## RaPbTeO6 [P312], (11-20) surface, 8.3 Å film
HSE12s results
calculated energy band gap: 3.38 eV

## MgMnSi [P4/nmm], (100) surface, 5.7 Å film
r2SCAN results
remark: doubtful
work function: 4.24 eV

## ordered Ta0.8Nb0.2 [I4/m], (001) surface, 11.5 Å film
HSE06 results
calculated energy band gap: 0.00 eV

## Ru3Pt4NiAl4 [Cm], point defect V_Al^{×} (next to 4 Pt and 3 Ru), 36-atom cell
r2SCAN results
average outward breathing displacement of the defect's nearest neighbours: -0.085 Å
greatest distance moved by any host atom: 0.139 Å

## WMoIrAg [Pmm2], (010) surface, 20.2 Å film
r2SCAN results
nearest-neighbor distance averaged over all atoms: 2.679 Å
slab thickness between the outermost nuclei: 18.37 Å
shortest interatomic contact: 2.546 Å

## VPO4F [P-1]
PBE0-1/3 results
calculated electronic gap between occupied and empty levels: 4.670 eV
largest single-site spin moment (m_max): 0.871 μB

## CdO [P63/mmc], (11-20) surface, 9.6 Å film
MACE-MPA-0 (machine-learned potential) results
surface energy σ: 0.69 J/m2
measured: CdO (Fm-3m): mean surface energy = 0.5 J/m² (rough surface enthalpy from heat of dissolution of powder, heat of solution calorimetry)

## Ag5Cu3 [R3m], (11-20) surface, 7.0 Å film
PBEsol results
work function: 4.34 eV

## ordered W0.5Mo0.5Ge2 [P4/mmm], (110) surface, 7.0 Å film
HSE06 results
calculated energy band gap: 0.00 eV

## Hf2Cr3Si [P63/mmc], point defect Y_Hf, 25% Y
r²SCAN+SOC results
DOS within ~0.4 eV of E_F: 0.959 states/eV per atom

## ordered MoS0.25Se0.25Te1.5 [Cm], point defect Se_Te^{×} (site 3 of 6), 24-atom cell
HSE06 results
calculated largest E_g near the Fermi energy: 0.695 eV
calculated electronic gap between occupied and empty levels: 0.695 eV

## La2CoPd3Ge4 [P4mm], point defect Y_La (18-fold site), 1 in 8
HSE06 results
DOS within ~0.4 eV of E_F: 0.468 states/eV per atom

## NiCu2 [P-3m1], (10-10) surface, 10.8 Å film
HSE12s results
work function: 4.42 eV

## Ca3PdIn3Ge2 [P31m], point defect Al_Ge, 1 in 6
r2SCAN results
DOS within ~0.4 eV of E_F: 0.368 states/eV per atom

## HfZrCS [P-6m2], point defect P_S (next to 6 Hf), 1 in 8
PET-MAD-S 1.6 (machine-learned potential) results
energy of substitution: 1.02 eV

## NiAuZn3 [P21/m], (010) surface, 5.5 Å film
r2SCAN results
remark: doubtful
DOS within ~0.2 eV of E_F: 0.341 states/eV per atom

## Ta2W3S9Se [R3m], neutral S vacancy (site 5 of 9), 45-atom cell
r2SCAN results
DOS within ~0.4 eV of E_F: 0.231 states/eV per atom

## Ti4GaC2S [P-6m2], (11-20) surface, 6.2 Å film
r2SCAN results
DOS within ~0.2 eV of E_F: 0.520 states/eV per atom

## AmI2 [P21/c]
HSE06 results
largest single-site spin moment (m_max): 6.918 μB

## KCrS2 [R3m], point defect K_i^{×}, 28-atom cell, from the pure elements
r2SCAN results
E_f: 2.51 eV

## InGaSSe [P2/m], (100) surface, 18.9 Å film
LDA results
work function: 4.73 eV

## Zr2Sn [Pnma], (001) surface, 9.1 Å film
r2SCAN results
DOS within ~0.2 eV of E_F: 1.004 states/eV per atom

## CaAuSb [P63mc], (11-20) surface, 9.3 Å film
HSE06 results
remark: doubtful: it includes the strain energy of another functional's geometry
surface energy σ: 0.74 J/m2

## LaCoGeN [P4/nmm], (100) surface, 3.8 Å film
r²SCAN+rVV10 results
work function: 3.05 eV

## La2Ni3Si2 [C2/m], (001) surface, 17.8 Å film
r²SCAN+rVV10 results
DOS within ~0.2 eV of E_F: 0.679 states/eV per atom

## Ta8GeS15 [R3m]
rev-vdW-DF2 results
DOS within ~0.4 eV of E_F: 0.519 states/eV per atom

## In4Nb2VPO16 [Imm2]
PBEsol results
formation energy: -2.14 eV atom⁻¹

## YCo2Ga2 [I4/mmm], (100) surface, 4.0 Å film
HSEsol results
remark: doubtful
total magnetic moment per atom: 0.54 μB per atom

## GaAl2BP4 [P3m1]
HSE06 results
average volume per atom: 18.2 A^3/atom

## MgScRhZn [F-43m]
HSE06 results
calculated energy band gap: 0.00 eV

## wurtz-stannite MgCu2SiSe4, point defect In_Si, 1 in 4
rMS-RPBEl results
remark: doubtful: it includes the strain energy of another functional's geometry
energy of substitution: 0.20 eV

## HgCoC4N4S4 [C2], point defect Co_i^{×}, 28-atom cell
r²SCAN+rVV10 results
remark: doubtful: it relaxed to a cell whose proportions differ from the given one's by over 8%
calculated largest E_g near the Fermi energy: 0.764 eV
calculated electronic gap between occupied and empty levels: 0.764 eV